According to DFT-LDA, monoclinic Sc₂InN₃ (scandium indium nitride) (No. 11) has a calculated E_g^dir of 1.223 eV.

At the r²SCAN level, BaIn2O4 (Fd-3m) (at 6 GPa) shows a low-frequency dielectric constant of 9.9.